{"formula": "reactant complex of the gas-phase protolysis Ti(N(CH3)2)2Cl2 + N2H4 → Ti(N(CH3)2)2(NH2NH)Cl + HCl", "case": "singlet state", "xc": "PBE0-D3(BJ)//ωB97X-D3(BJ)", "remark": "not checked against measurements", "enthalpy relative to the separated reactants at 298 K [kJ mol⁻¹]": -60.5}
{"formula": "reactant complex of the gas-phase oxidative addition Ir(EtCp) + HBr → IrH(EtCp)Br", "case": "S = 1", "xc": "PBE0-D3(BJ)//ωB97X-D3(BJ)", "remark": "not checked against measurements; strong spin-orbit coupling is left out", "enthalpy relative to the separated reactants at 298 K [kJ mol⁻¹]": -101.3}
{"formula": "the reactant complex of the gas-phase ligand exchange Ti(CH3)2Cp2 + Zn(C2H5)2 → Ti(C2H5)(CH3)Cp2 + Zn(C2H5)(CH3)", "case": "singlet", "xc": "r2SCAN-D4//ωB97X-D3(BJ)", "remark": "not checked against measurements", "enthalpy relative to the separated reactants at 298 K [kJ mol⁻¹]": -22.0}
{"formula": "the product complex of the gas-phase abstraction Cu(dmap)2 + OH → Cu(CH3N(CH3)CHCH(CH3)O)(dmap) + H2O", "case": "singlet; dmap: 1-dimethylamino-2-propoxide", "xc": "PBE0-D3(BJ)//ωB97X-D3(BJ)", "remark": "not checked against measurements", "enthalpy relative to the separated reactants at 298 K [kJ mol⁻¹]": -190.9}
{"formula": "exit-channel complex of the gas-phase MoO2F2 + SiH(CH3)3 → MoH(O)2F + SiF(CH3)3 ligand exchange", "case": "singlet state", "xc": "ωB97M-V//ωB97X-D3(BJ)", "remark": "not checked against measurements", "enthalpy relative to the separated reactants at 298 K [kJ mol⁻¹]": -72.1}
{"formula": "pre-reactive complex for the protonolysis reaction SiH3N(CH3)2 + CH3C(O)OH → SiH3OC(CH3)(O) + HN(CH3)2 in the gas phase", "case": "singlet state", "xc": "ωB97M-V//ωB97X-D3(BJ)", "remark": "not checked against measurements", "enthalpy relative to the separated reactants at 298 K [kJ mol⁻¹]": -37.0}
{"formula": "CrO2Cl2···SiCl3 pre-reaction complex for gas-phase abstraction leading to CrO2Cl + SiCl4", "case": "in the doublet electronic state", "xc": "PW6B95-D3(BJ)//ωB97X-D3(BJ)", "remark": "not checked against measurements", "enthalpy relative to the separated reactants at 298 K [kJ mol⁻¹]": -11.6}
{"formula": "product complex of the gas-phase ligand exchange Ti(N(CH3)2)2Cl2 + Al(CH3)3 → Ti(N(CH3)2)(CH3)Cl2 + Al(N(CH3)2)(CH3)2", "case": "singlet state", "xc": "ωB97M-V//ωB97X-D3(BJ)", "remark": "not checked against measurements", "enthalpy relative to the separated reactants at 298 K [kJ mol⁻¹]": -108.0}
{"formula": "reactant adduct in the vapor-phase ligand-exchange step TaH3(CH3O)2 + AlH3 → TaH4(CH3O) + AlH2(CH3O)", "case": "singlet state", "xc": "PW6B95-D3(BJ)//ωB97X-D3(BJ)", "remark": "not checked against measurements", "enthalpy relative to the separated reactants at 298 K [kJ mol⁻¹]": -171.3}
{"formula": "the reactant complex of the gas-phase protolysis W(OH)Cl4 + H2O → W(OH)2Cl3 + HCl", "case": "doublet", "xc": "PW6B95-D3(BJ)//ωB97X-D3(BJ)", "remark": "not checked against measurements; strong spin-orbit coupling is left out", "enthalpy relative to the separated reactants at 298 K [kJ mol⁻¹]": -62.2}
{"formula": "intermediate in the gas-phase formation of Mo(NH2)2I4 from MoI4 and N2H4 via oxidative addition", "case": "triplet state, old and new bonds both present", "xc": "PW6B95-D3(BJ)//ωB97X-D3(BJ)", "remark": "not checked against measurements", "enthalpy relative to the separated reactants at 298 K [kJ mol⁻¹]": -101.3}
{"formula": "the reactant complex of the gas-phase reaction Ru(dmpd)2 + C6H5OH → Ru(OC6H5)(dmpd) + Hdmpd", "case": "singlet; second reactant: a molecular model of a phenolic hydroxyl; surface modeled: an oxidised carbon mask, or a resist; Hdmpd: 2,4-dimethyl-1,3-pentadiene, dmpd: 2,4-dimethylpentadienyl", "xc": "PW6B95-D3(BJ)//ωB97X-D3(BJ)", "remark": "not checked against measurements", "enthalpy relative to the separated reactants at 298 K [kJ mol⁻¹]": -33.7}